Calculated properties

When SnPbGe2 (space group R3m) is calculated with DFT (PBE), the density of states within about 0.2 eV of the Fermi level is 0.124 states/eV per atom.
We ran DFT (PBEsol) on LaGa2 (space group P6/mmm) and found that its density of states within about 0.2 eV of the Fermi level is 0.560 states/eV per atom and its mean Fermi velocity is 4.628 10⁵ m/s.
We ran r2SCAN meta-GGA on Rb2AuMnCl6 (space group P-3m1) and found that its density of states within about 0.2 eV of the Fermi level is 0.401 states/eV per atom, its spin polarisation near the Fermi level is 97.08 % and its largest spin moment on one atom is 4.327 μB.
When Mo3CrCN3 (space group Pm) (at 3 GPa) is calculated with DFT (PBEsol), the density of states within about 0.2 eV of the Fermi level is 0.513 states/eV per atom.